DFT results

Pt7ScCa2P3 (space group I-4m2), neutral Sc on the Pt site (Sc_Pt) (site 2 of 4), simulation box of 26 atoms
functional: r²SCAN+D3(BJ)-ATM
D(E) averaged from about 0.4 eV below to about 0.4 eV above EF: 0.328 states/eV per atom

HfZrTi2N4 (space group P4mm)
functional: AM05
D(E) averaged from about 0.4 eV below to about 0.4 eV above EF: 0.395 states/eV per atom

Ta2NbB6 (space group P-31m), neutral B vacancy, 27-atom cell
functional: DFT-PBEsol
D(E) averaged from about 0.4 eV below to about 0.4 eV above EF: 0.263 states/eV per atom

Ti2TaWAl8 (space group Pm)
functional: GAM
D(E) averaged from about 0.4 eV below to about 0.4 eV above EF: 0.552 states/eV per atom

SnLa3O3 (space group C2/m), Bi at the Sn position (Bi_Sn), 1/4 substitution
functional: DFT-r2SCAN
remark: doubtful: the average over energy may be far from the value at the Fermi level itself, and can even change the other way
D(E) averaged from about 0.4 eV below to about 0.4 eV above EF: 0.203 states/eV per atom

La2Cu2O5 (space group Pbam), Ta substituting for Cu, 1 in 8
functional: r²SCAN-L
remark: doubtful: the average over energy may be far from the value at the Fermi level itself, and can even change the other way
D(E) averaged from about 0.4 eV below to about 0.4 eV above EF: 0.200 states/eV per atom

Pt2SrB (space group P3212)
functional: DFT-PBEsol
D(E) averaged from about 0.4 eV below to about 0.4 eV above EF: 0.362 states/eV per atom

NiPt4Fe4Mn (space group P4mm)
functional: r²SCAN+SOC
remark: not the ground state
D(E) averaged from about 0.4 eV below to about 0.4 eV above EF: 0.630 states/eV per atom
largest single-site spin moment (m_max): 3.851 Bohr magnetons
largest single-atom μ_orb (magnitude): 0.061 Bohr magnetons

MoTiC2 (space group R3m), Si at the C position (Si_C) (site 2 of 2), 7.14% Si substitution
functional: SOGGA
D(E) averaged from about 0.4 eV below to about 0.4 eV above EF: 0.146 states/eV per atom

molybdenum diphosphide (MoP2) (space group Cmc21)
functional: r²SCAN+D3(BJ)
D(E) averaged from about 0.4 eV below to about 0.4 eV above EF: 0.163 states/eV per atom

SnPt3La2 (space group P63/mmc), neutral Pt-site vacancy (V_Pt) (next to 3 Pt), simulation box of 36 atoms
functional: TM
D(E) averaged from about 0.4 eV below to about 0.4 eV above EF: 0.661 states/eV per atom

Sc4Sb3Se (space group Pmm2), Te at the Se position (Te_Se), 1/4 substitution
functional: rMS-RPBEl
D(E) averaged from about 0.4 eV below to about 0.4 eV above EF: 0.376 states/eV per atom

Sc5CSe4 (space group I4/m)
functional: r²SCAN-L
D(E) averaged from about 0.4 eV below to about 0.4 eV above EF: 0.491 states/eV per atom

GaRh2La2 (space group Cmce)
functional: DFT-r2SCAN
D(E) averaged from about 0.4 eV below to about 0.4 eV above EF: 0.737 states/eV per atom

Au2Nb (space group P6/mmm), Pb at the Nb position (Pb_Nb), 1/9 substitution
functional: DFT-PBEsol
D(E) averaged from about 0.4 eV below to about 0.4 eV above EF: 0.455 states/eV per atom

Al3GaCu4Y2 (space group C222)
functional: DFT (LDA)
D(E) averaged from about 0.4 eV below to about 0.4 eV above EF: 0.491 states/eV per atom

hcp hafnium
functional: DFT-PBEsol
D(E) averaged from about 0.4 eV below to about 0.4 eV above EF: 0.973 states/eV per atom

RhNiCu2Al4 (space group C2)
functional: DFT (LDA)
D(E) averaged from about 0.4 eV below to about 0.4 eV above EF: 0.315 states/eV per atom

Pd9TaSb2 (space group P4/mmm), neutral Sb-site vacancy (V_Sb), simulation box of 24 atoms
functional: r²SCAN-L
D(E) averaged from about 0.4 eV below to about 0.4 eV above EF: 0.448 states/eV per atom

Al4Ru5Ta (space group P4/mmm), Cu at the Ru position (Cu_Ru) (next to 4 Al, 6 Ru and 4 Ta), 1/20 substitution
functional: DFT-HSE06
D(E) averaged from about 0.4 eV below to about 0.4 eV above EF: 0.341 states/eV per atom

ZnPd6Cr (space group Pmmm), Au at the Pd position (Au_Pd) (next to 2 Cr, 8 Pd and 2 Zn), 1/24 substitution
functional: DFT-HSE06
D(E) averaged from about 0.4 eV below to about 0.4 eV above EF: 0.533 states/eV per atom
spin polarization P close to the Fermi level: -23.82 %
total magnetization of the cell: 2.49 Bohr magnetons
largest single-site spin moment (m_max): 3.664 Bohr magnetons

CoZrC (space group P-62m), neutral C self-interstitial (C_i), simulation box of 27 atoms
functional: vdW-DF-cx
D(E) averaged from about 0.4 eV below to about 0.4 eV above EF: 0.512 states/eV per atom
spin polarization P close to the Fermi level: -18.59 %
total magnetization of the cell: 6.679 Bohr magnetons
largest single-site spin moment (m_max): 0.969 Bohr magnetons

Sn3AlAuAg11 (space group P4/mmm)
functional: WC
remark: doubtful
D(E) averaged from about 0.4 eV below to about 0.4 eV above EF: 0.280 states/eV per atom

L12 Ni3Ge, Co at the Ge position (Co_Ge), 1/8 substitution
functional: AM05
D(E) averaged from about 0.4 eV below to about 0.4 eV above EF: 0.872 states/eV per atom
spin polarization P close to the Fermi level: -26.45 %
total magnetization of the cell: 5.616 Bohr magnetons
largest single-site spin moment (m_max): 1.995 Bohr magnetons